Calculated properties

According to r²SCAN+rVV10, the etch step (*Ge)2(*GeCl)SiCl + HCl(g) → (*Ge)(*GeCl)SiCl2 + *GeH (HCl breaking the Si-Ge back bond; Ge in place of three of the site's Si neighbours) on dimerized Si(100)-(2×1) with one terminal Si-Cl bond per dimer atom (1.18 nm² cell) (remark: its k-points omit Γ, so the gap may be too wide) has a slab valence band maximum (VBM) including surface states, relative to vacuum, before reaction of -6.22 eV and a pre-reaction lowest unoccupied energy level of the slab with respect to vacuum of -4.70 eV.
According to r²SCAN+rVV10, a full inhibitor layer of (dimethylamino)dimethyl(octyl)silane (bound by SiMe2(nOct)(NMe2) + H* → SiC10H23* + C2H7N) on amorphous SiO2 with 4.1 OH per nm² (1.45 nm² cell, 2.8 molecules per nm²) (remark: one patch of a glass that a learned potential made; the slab has a lower form) has a highest occupied level of the slab relative to vacuum of -6.48 eV and a vacuum-referenced conduction band minimum (CBM) of the slab of -1.10 eV.
According to HSE06//r²SCAN+rVV10, F-modified m-HfO₂(001) with 7.6 nm⁻² bridge-bonded F, after 2:1 F-for-O substitution of 5.7 O nm⁻² (1.05 nm² cell) (remark: the starting surface has a lower form) has a valence band maximum of the slab relative to vacuum of -10.14 eV and a lowest unoccupied state of the slab, referenced to the vacuum level of -4.25 eV.
At the r²SCAN+rVV10 level, the etch step (*Ge)(*GeH)GeF2 + HCl(g) → (*Ge)GeClF2 + *GeH2 (HCl breaking the Ge-Ge chain bond; once the site has reacted with 1 HF) on Ge(110) surface with each topmost Ge atom bonded to one H atom (1.36 nm² cell) (remark: its k-points omit Γ, so the gap may be too wide) shows a slab valence band maximum (VBM) including surface states, relative to vacuum, before reaction of -5.24 eV and a pre-reaction lowest unoccupied energy level of the slab with respect to vacuum of -3.19 eV.
At the r²SCAN+rVV10 level, the etch step (*N)3Si(NH2) + HF(g) → (*N)3SiF + NH3(g) (HF replacing NH2, with a neighbouring group of the surface as the proton's relay) on a-Si₃N₄ with 4.3 NH₂/nm² and 4.3 NH/nm² (at the Si that starts bonded to N at 1.73, N at 1.73, N at 1.79 and N at 1.79 Å, whose 1.73 Å bond breaks, 1.16 nm² cell) (remark: one patch of a glass that a learned potential made; one site of one small amorphous model; the surface is metastable, as it has a lower form) shows a slab valence band maximum (VBM) including surface states, relative to vacuum, before reaction of -4.52 eV and a pre-reaction lowest unoccupied energy level of the slab with respect to vacuum of -0.78 eV.
According to r²SCAN+rVV10, the etch step F2(g) → F (on the site's neighbour Ge) + F (on the site's neighbour Ge), with the surface's Ge-Ge parted (the first reaction of F2 near the Si-Ge back bond of (*Ge)(*GeH)(*Si)SiH) on Si₀.₅Ge₀.₅(100)(2×1) with two H per dimer (one on each atom) (at a site with one Si that starts bonded to H at 1.49, Si at 2.36, Ge at 2.40 and Ge at 2.45 Å, 1.22 nm² cell) (remark: its k-points omit Γ, so the gap may be too wide; one random arrangement of the alloy) has a slab valence band maximum (VBM) including surface states, relative to vacuum, before reaction of -5.06 eV and a pre-reaction lowest unoccupied energy level of the slab with respect to vacuum of -3.38 eV.